Calculated properties

Formula, Method, Remark, log10 k_des (s⁻¹) at 200 °C, log10 k_des (s⁻¹) at 300 °C, log10 k_des (s⁻¹) at 400 °C
SiH₃Cl/Mo(111) adsorption system, detailed balance with unit sticking on r2SCAN+rVV10//rev-vdW-DF2, "the same calculation in rev-vdW-DF2 missed its lab check on binding energies; some starts fell apart, so it may be short-lived", -7.0, -3.0, -0.2
CH₃OH on the mixed aluminum/scandium-terminated Al₃Sc (111) surface, detailed balance with unit sticking on optB88-vdW//rev-vdW-DF2, the same calculation in rev-vdW-DF2 missed its lab check on binding energies, 6.4, 8.0, 9.0
cyclo-CH₂CH₂CH₂CH₂CHCH adsorption structure on Ir(211), detailed balance with unit sticking on rev-vdW-DF2, this method missed its lab check on binding energies, -4.7, -0.9, 1.8
BH₂OH/Ru(0001) adsorption system, detailed balance with unit sticking on rev-vdW-DF2, this method missed its lab check on binding energies, -5.3, -1.4, 1.3